Calculated properties

magnesium cobalt aluminum oxide (MgCoAl4O8) (F-43m) by B1WC → calculated band gap 4.1 eV
titanium niobium tin arsenide (TiNbSn2As2) (P4mm), biaxially strained by +4.5% in the (001) plane by DFT (LDA) → calculated band gap 0.0 eV
C46H26Br6N8O12 (P-1), at a pressure of 3 GPa by r2SCAN+D3(BJ) (remark: doubtful: the cell isn't fully relaxed) → calculated band gap 1.4 eV
K2SnCl4I2 (I4/mmm), on the lattice of Rb2SnCl4I2 by GW (G₀W₀@r2SCAN) → calculated band gap 3.7 eV
zirconium selenide (Zr3Se) (Cmcm) by optB88-vdW → calculated band gap 0.0 eV
Ni3GeS4 (Amm2) by DFT-r2SCAN → calculated band gap 0.0 eV
Ag2In4BiSbSe4 (C222), lattice fixed to that of Ag2In4BiSbTe4 by PBE0 → calculated band gap 0.4 eV
HfTi3CN2 (P1), -0.8% uniaxial strain along [100] by DFT-HSE06 → calculated band gap 0.0 eV
C7H6N4O (P-1) by HSE06+D3(BJ) → calculated band gap 2.8 eV
rubidium telluride (RbTe) (Pbam), +0.8% axial strain in the [100] direction by DFT-r2SCAN → calculated band gap 1.1 eV
zinc tin oxide (ZnSn3O4) (P4mm) by r2SCAN+rVV10 → calculated band gap 0.7 eV
gadolinium indium oxide (Gd3In5O12) (Ia-3d) by HSE12s → calculated band gap 3.7 eV